{"formula": "one Re atom adsorbed on free-standing monolayer graphene with a pentagon-heptagon grain boundary of tilt angle 21.8°", "xc": "rev-vdW-DF2 on r²SCAN+rVV10 geometries", "remark": "the same calculation in r2SCAN+rVV10 missed its lab check", "energy at the global minimum site vs. adatom on the pristine sheet [eV]": -0.33, "energy at the through-sheet saddle point with respect to an adatom on the defect-free sheet [eV]": 1.81}
{"formula": "one Re atom on free-standing monolayer 1H-MoS2 with two S vacancies, one in each face and as close as they can be", "xc": "HSE06+rVV10 on r²SCAN+rVV10 geometries", "remark": "the same calculation in r2SCAN+rVV10 missed its lab check", "energy at the global minimum site vs. adatom on the pristine sheet [eV]": -3.11, "energy at the through-sheet saddle point with respect to an adatom on the defect-free sheet [eV]": -0.90}
{"formula": "one Re atom on free-standing monolayer h-BN with a four-atom hole (one B and its three neighbours)", "xc": "HSE06+rVV10 on r²SCAN+rVV10 geometries", "remark": "the same calculation in r2SCAN+rVV10 missed its lab check", "energy at the global minimum site vs. adatom on the pristine sheet [eV]": -3.44}